Computed values

- rhombohedral Cu5Ge (R32, no. 155), As on the Ge site (AsGe), site fraction 1/4: BEEF-vdW density of states within about 0.4 eV of the Fermi level 0.308 states/eV per atom
- tetragonal Al2Ca4N (I4_1/amd, no. 141), (110) facet, thickness t = 8.5 Å: DFT-HSE06 density of states within about 0.2 eV of the Fermi level 0.303 states/eV per atom
- tetragonal GaIr2Zn (P4/mmm, no. 123), (110) facet, thickness t = 8.5 Å: DFT-r2SCAN mean distance to the nearest neighbour 2.559 Å, distance between the film's outermost nuclei 6.668 Å, shortest distance between two atoms 2.520 Å
- MgSeO4 (I-4), (100) surface, 13.5 Å film: DFT-PBEsol ionization potential 8.46 eV
- 4H-stannic sulfide, Cu on the Sn site (CuSn), site fraction 1/8: DFT-r2SCAN net spin moment of the cell 1 μB, largest spin moment on one atom 0.269 μB
- rhombohedral La2O6PdZn (R-3, no. 148), neutral Pd-on-La antisite (PdLa), pure-element reservoirs, 30-atom supercell: DFT-r2SCAN formation energy 10.31 eV
- Ag4CuZn5 (P4/mmm), (110) surface, 6.3 Å film: r2SCAN+SOC work function 4.52 eV
- NbWS3Te (Pm), neutral Te-on-W antisite, 36-atom cell: r2SCAN+D3(BJ) mean outward shift of the defect site's first shell of neighbours 0.239 Å, largest shift of a host atom 0.446 Å
- orthorhombic CdHgS3Zn (Pmm2, no. 25): HISS calculated widest gap near the Fermi level 2.101 eV, calculated gap between filled and empty levels 2.101 eV
- orthorhombic HfO8SiTi2 (Imm2, no. 44), (010) facet, thickness t = 9.7 Å: DFT-HSE06 surface energy 0.93 J/m2
- W3Ti5Si8 (Pmm2), neutral Si vacancy (site 3 of 4), 32-atom cell, from the pure elements: DFT-PBEsol formation energy 2.96 eV
- SrVO3 (P21/m), (010) surface, 7.9 Å film: DFT (LDA) ionization potential 2.64 eV
- triclinic AgF12Ta2 (P-1, no. 2), O on the F site (OF) (site 4 of 6), site fraction 1/24: r2SCAN+D3(BJ)-ATM density of states within about 0.4 eV of the Fermi level 0.117 states/eV per atom
- monoclinic CrMnSe4 (P2/m, no. 10), 2D form, 1L: rVV10 density of states within about 0.2 eV of the Fermi level 0.436 states/eV per atom, spin polarisation near the Fermi level 76.56 %, largest spin moment on one atom 2.975 μB
- Pd3NiSe6 (R3), Br substituting for Se (site 1 of 2), 1 in 24: PET-MAD-S 1.6 (machine-learned potential) substitution energy 0.05 eV
- triclinic ClINbSe2 (P-1, no. 2), neutral Se vacancy (VSe) (site 2 of 2), pure-element reservoirs, 30-atom supercell: DFT (LDA) (remark: doubtful: it includes the strain energy of another functional's geometry) formation energy 0.77 eV
- orthorhombic Ac2CsF7 (Cmmm, no. 65): DFT-PBEsol formation energy -3.85 eV/atom
- tetragonal MgNbZn2 (P4/mmm, no. 123), (110) facet, thickness t = 4.1 Å: DFT-PBEsol work function 3.64 eV
- monoclinic CaPbSnSrTe4 (P2/m, no. 10): DFT (LDA) (remark: doubtful: it includes the strain energy of another functional's geometry) energy of mixing from SrCaSn2Te4 and SrCaPb2Te4 in the P2/m structure -3.009 meV/atom
- orthorhombic Mo6NbTaTi (Fmm2, no. 42), (100) facet, thickness t = 9.1 Å: DFT-PBEsol surface energy 2.84 J/m2
- hexagonal ScTi2Zn6 (P6/mmm, no. 191), (10-10) facet, thickness t = 12.7 Å: DFT-r2SCAN density of states within about 0.2 eV of the Fermi level 0.936 states/eV per atom
- tetragonal Nb2Pd9Zn (P4/mmm, no. 123): DFT-r2SCAN (remark: doubtful: the average over energy may be far from the value at the Fermi level itself, and can even change the other way) density of states within about 0.4 eV of the Fermi level 0.539 states/eV per atom
- orthorhombic La2NiSn4 (Amm2, no. 38), (110) facet, thickness t = 6.4 Å: PET-OMat-S (machine-learned potential) surface energy 0.71 J/m2
- orthorhombic Al4CoTi (Amm2, no. 38), neutral C interstitial (C_i), pure-element reservoirs, 36-atom supercell: r2SCAN+rVV10 formation energy 1.15 eV
- Ga4Al2P3Sb3 (Pm), Si substituting for Ga (next to 1 P and 3 Sb), 1 in 8: DFT-r2SCAN lattice constant a 7.115 Å, lattice constant b 4.126 Å, lattice constant c 10.05 Å, mean distance from the doped site to its 4 nearest neighbours 2.500 Å, change in volume per atom 0.143 %
- Pd5HgAs (P4/mmm), Cu substituting for Pd (12-fold site), 1 in 20: optB88-vdW density of states within about 0.4 eV of the Fermi level 0.367 states/eV per atom
- cubic Cr4ScW (F-43m, no. 216), neutral Sc-on-Cr antisite (ScCr), pure-element reservoirs, 24-atom supercell: r2SCAN-L (remark: doubtful: it includes the strain energy of another functional's geometry) formation energy 1.78 eV
- trigonal RhRu4 (P-3m1, no. 164): DFT-HSE06 (remark: doubtful: it includes the strain energy of another functional's geometry) formation energy 0.01 eV/atom
- Ti2HgBr4 (C2/m), neutral Ti vacancy, 28-atom cell: DFT-r2SCAN (remark: doubtful: a missing or small moment may come from starting with too little spin, or none) net spin moment of the cell 0.007 μB, largest spin moment on one atom 0.049 μB
- Sr2AsCl (R-3m): DFT-r2SCAN calculated widest gap near the Fermi level 1.692 eV, calculated gap between filled and empty levels 1.692 eV
- boron monoselenide, neutral B-on-Se antisite (BSe) in a sheet, 36-site supercell, μ_B at the B-rich limit: WC (remark: doubtful: it includes the strain energy of another functional's geometry) formation energy 2.49 eV
- hexagonal Co3Ta (P6_3/mmc, no. 194), (10-10) facet, thickness t = 8.8 Å: DFT-r2SCAN mean distance to the nearest neighbour 2.431 Å, distance between the film's outermost nuclei 7.162 Å, shortest distance between two atoms 2.366 Å